Computed values

Q: What does HSE12s give for ordered Ge0.375Si0.625 (space group R3m, No. 160) (remark: without LO-TO splitting)?
A: The highest-frequency Γ mode without LO–TO splitting is 508 1/cm.

Q: What does PBEsol give for Ti8In (space group I4/mmm, No. 139)?
A: The stiffness matrix element C33 is 133.6 GPa, the stiffness matrix element C44 is 88.25 GPa, the VRH Poisson's ratio is 0.314, the polycrystalline longitudinal sound velocity is 5.790 km/s, the isotropic aggregate VS is 3.014 km/s and the Debye temperature derived from elastic moduli is 389.7 K.

Q: What does PBEsol give for Ta3W5 (space group P4/mmm)?
A: The ΔHf is -0.12 eV atom⁻¹.

Task: estimate the WC result for Ga2AlNP2 (space group P3m1) (remark: doubtful: it includes the strain energy of another functional's geometry).
Answer: ΔHf -0.36 eV atom⁻¹

Task: estimate the r2SCAN result for germanium(II) oxide (space group Fm-3m, No. 225).
Answer: volume per atom 13.2 Å³/atom

Q: What does HSE06 give for Y3Mg (space group Pm-3m) (on the lattice of Y3Al)?
A: The DOS within ~0.2 eV of EF is 1.061 states/eV per atom and the avg. Fermi velocity vF is 2.875 10⁵ m/s.

Task: estimate the PBEsol result for Zr2PdGa (space group P4/mmm).
Answer: basal-plane ρλ 11.09 10⁻¹⁶ Ω m², bulk resistivity × MFP, c direction 19.95 10⁻¹⁶ Ω m², VRH Poisson's ratio 0.332, polycrystalline longitudinal sound velocity 4.858 km/s, isotropic aggregate VS 2.437 km/s and Debye temperature derived from elastic moduli 311.4 K

Q: What does r2SCAN give for ordered NaCl0.5I0.5 (space group I-42d, No. 122)?
A: The ΔHf is -1.75 eV atom⁻¹.

Q: What does r2SCAN give for PbCd3Se3Te (space group Pmm2) (remark: without LO-TO splitting)?
A: The highest-frequency Γ mode without LO–TO splitting is 177 1/cm.

Q: What does r2SCAN give for NaAgAl2S2Te2 (space group C2)?
A: The frequency of the lowest Γ-point optical mode (negative values denote imaginary frequencies) is 31.72 1/cm, the average high-frequency dielectric constant is 5.516 and the n∞ (orientational average) is 2.349.

Task: estimate the TASK result for ordered Sc0.5Al0.5N (space group P3m1, No. 156) (-1.6% biaxial strain in the (0001) plane).
Answer: calculated minimum direct energy gap 3.965 eV

Q: What does PBEsol give for Zr2InAl (space group I-4m2)?
A: The DOS within ~0.2 eV of EF is 0.601 states/eV per atom, the avg. Fermi velocity vF is 3.202 10⁵ m/s, the shear modulus (VRH average) is 41.44 GPa, the Hill Young's modulus EH is 109.8 GPa, the stiffness matrix element C11 is 148.0 GPa and the stiffness matrix element C12 is 133.6 GPa.

Task: estimate the HSE06 result for MgCd2SeSTe (space group Cm) (+1% biaxial strain in the (001) plane).
Answer: frequency of the lowest Γ-point optical mode (negative values denote imaginary frequencies) 50.31 1/cm

Task: estimate the WC result for AgZr6Al (space group P4/mmm, No. 123) (on the lattice of MgZr6Al).
Answer: DOS within ~0.2 eV of EF 0.970 states/eV per atom

Task: estimate the r²SCAN+rVV10 result for Zr3InN (space group Pm-3m, No. 221).
Answer: volume per atom 18.2 Å³/atom

Task: estimate the PBEsol result for Co2Ni4In2BC (space group I4/mmm).
Answer: volume per atom 11.3 Å³/atom

Q: What does PET-OMat-S (machine-learned potential) give for AuAg2In (space group I-4m2)?
A: The volume per atom is 18.9 Å³/atom.

Task: estimate the r2SCAN result for LiZrPtIn (space group F-43m, No. 216) (+1% biaxial strain in the (001) plane).
Answer: energy difference ΔE with respect to the unstrained lattice 1.708 meV/atom and average of the two in-plane principal stresses (tension taken as positive) 1.746 GPa

Q: What does HSE06 give for chalcopyrite lithium indium ditelluride (+2.4% biaxial strain in the (110) plane, other dimensions held)?
A: The calculated minimum direct energy gap is 2.132 eV.
In experiments on unstrained LiInTe2 (chalcopyrite, I-42d), the band gap is 1.46 eV.

Q: What does HSE06 give for LuOsH6 (space group R-3m, No. 166)?
A: The net magnetization is 0.12 μB/atom.

Q: What does HSE06 give for NbAgNi4 (space group F-43m, No. 216)?
A: The bulk modulus B0 is 209 GPa.

Q: What does PBEsol+U give for ordered CuTa0.75Nb0.25O3 (space group C2, No. 5) (remark: doubtful: it includes the strain energy of another functional's geometry)?
A: The excess enthalpy over a mechanical mixture of C2/m CuNbO3 and C2/m CuTaO3 is 1.065 meV/atom.

Q: What does r²SCAN+D3(BJ) give for WV3S8 (space group P-6m2, No. 187)?
A: The ΔHf is -1.09 eV atom⁻¹.

Task: estimate the HSE06 result for Ti2SiO (space group R3m, No. 160) (remark: without LO-TO splitting).
Answer: highest-frequency Γ mode without LO–TO splitting 517 1/cm